Relaxed structures from a DFT study of an adlayer of C2H5 on Al-terminated NiAl(100)

They can include metastable forms and reference structures, such as a clean host or a free molecule. Learned potentials proposed many of the starting structures, and made any amorphous part.

A slab (Al48C24H60Ni36), relaxed in rev-vdW-DF2 with the first 48 atoms held:
168
Lattice="10.3862 0 0 -3.9947 9.5872 0 0 0 25" pbc="T T F"
Al 1.997 0.4 6
Al 5.992 1.198 6
Al -0.399 1.997 6
Al 3.595 2.796 6
Al 7.59 3.595 6
Al 1.198 4.394 6
Al 5.193 5.193 6
Al -1.198 5.992 6
Al 2.796 6.791 6
Al 6.791 7.59 6
Al 0.399 8.389 6
Al 4.394 9.188 6
Ni 0 0 7.44
Ni 3.995 0.799 7.44
Ni 7.989 1.598 7.44
Ni 1.598 2.397 7.44
Ni 5.593 3.196 7.44
Ni -0.799 3.995 7.44
Ni 3.196 4.794 7.44
Ni 7.19 5.593 7.44
Ni 0.799 6.392 7.44
Ni 4.794 7.19 7.44
Ni -1.598 7.989 7.44
Ni 2.397 8.788 7.44
Al 1.997 0.4 8.881
Al 5.992 1.198 8.881
Al -0.399 1.997 8.881
Al 3.595 2.796 8.881
Al 7.59 3.595 8.881
Al 1.198 4.394 8.881
Al 5.193 5.193 8.881
Al -1.198 5.992 8.881
Al 2.796 6.791 8.881
Al 6.791 7.59 8.881
Al 0.399 8.389 8.881
Al 4.394 9.188 8.881
Ni 0 0 10.321
Ni 3.995 0.799 10.321
Ni 7.989 1.598 10.321
Ni 1.598 2.397 10.321
Ni 5.593 3.196 10.321
Ni -0.799 3.995 10.321
Ni 3.196 4.794 10.321
Ni 7.19 5.593 10.321
Ni 0.799 6.392 10.321
Ni 4.794 7.19 10.321
Ni -1.598 7.989 10.321
Ni 2.397 8.788 10.321
Al 1.997 0.41 11.733
Al 5.997 1.194 11.748
Al -0.405 1.991 11.733
Al 3.595 2.798 11.74
Al 7.59 3.605 11.733
Al 1.204 4.39 11.748
Al 5.187 5.187 11.733
Al -1.199 5.993 11.74
Al 2.796 6.801 11.733
Al 6.796 7.585 11.748
Al 0.394 8.383 11.733
Al 4.394 9.189 11.74
Ni 7.986 1.63 13.131
Ni 1.567 2.387 13.148
Ni 3.193 4.826 13.131
Ni 7.159 5.583 13.148
Ni -1.601 8.022 13.131
Ni 2.366 8.778 13.148
Ni 4.029 0.823 13.181
Ni 5.584 3.15 13.195
Ni -0.765 4.019 13.181
Ni 0.79 6.345 13.196
Ni 4.828 7.214 13.18
Ni 6.383 9.541 13.195
Al 2.1 0.355 14.583
Al -0.353 1.912 14.572
Al 3.445 2.877 14.598
Al 7.693 3.551 14.583
Al 5.24 5.108 14.572
Al -1.348 6.072 14.598
Al 2.899 6.747 14.583
Al 0.446 8.303 14.572
Al 4.245 9.268 14.599
Al 5.994 1.164 14.822
Al 1.2 4.36 14.822
Al 6.793 7.555 14.82
H 5.046 2.996 16.193
H 0.253 6.191 16.194
H 5.846 9.387 16.191
H 8.641 0.915 16.298
H 3.931 1.616 16.274
H 3.846 4.112 16.297
H -0.862 4.812 16.275
H -0.947 7.307 16.298
H 4.729 8.008 16.272
C 7.575 0.667 16.37
H 1.911 1.72 16.444
H 7.241 1.713 16.38
C 4.98 1.926 16.427
C 2.78 3.864 16.37
H 2.447 4.91 16.381
H 7.504 4.916 16.444
C 0.186 5.122 16.428
C -2.013 7.059 16.37
H -2.347 8.104 16.38
H 2.71 8.112 16.444
C 5.779 8.318 16.425
H 0.886 0.391 16.534
C -0.281 2.277 16.542
H 0.63 2.876 16.487
H -1.075 3.01 16.468
H 6.479 3.586 16.534
C 5.312 5.473 16.542
H 6.223 6.072 16.487
H 4.518 6.206 16.467
H 1.685 6.782 16.533
C 0.518 8.669 16.542
H 1.429 9.268 16.487
H -0.277 9.402 16.468
C 1.939 0.641 16.563
C 7.532 3.836 16.563
C 2.738 7.033 16.563
C 7.348 0.041 17.737
C 2.554 3.237 17.737
C -2.24 6.432 17.737
C -0.348 1.651 17.929
C 5.289 1.821 17.927
H 3.217 2.408 17.873
H 1.562 2.849 17.903
C 5.245 4.847 17.928
C 0.495 5.017 17.929
H -1.576 5.604 17.874
H 7.154 6.045 17.904
C 0.451 8.043 17.928
C 6.087 8.213 17.926
H 4.016 8.799 17.874
H 2.36 9.241 17.904
C 2.416 0.372 17.991
C 8.008 3.568 17.991
C 3.215 6.763 17.99
H 0.305 0.816 18.082
H 6.315 2.088 18.13
H 5.898 4.012 18.082
H 1.521 5.284 18.132
H 1.104 7.207 18.082
H -3.272 8.48 18.129
H 3.455 0.61 18.16
H 9.055 1.291 18.179
H -1.338 3.806 18.161
H 4.261 4.486 18.177
H 4.254 7.002 18.16
H -0.533 7.683 18.178
H 5.141 0.824 18.325
H 7.891 2.534 18.293
H 0.348 4.02 18.328
H 3.098 5.729 18.291
H 5.94 7.215 18.324
H -1.696 8.926 18.294
H 7.528 0.725 18.578
H 4.699 2.493 18.553
H 2.735 3.92 18.578
H -0.095 5.689 18.555
H -2.06 7.117 18.578
H 5.498 8.885 18.552
H 1.863 0.972 18.725
H -0.102 2.371 18.729
H 7.455 4.167 18.725
H 5.49 5.567 18.728
H 2.661 7.362 18.725
H 0.697 8.762 18.728
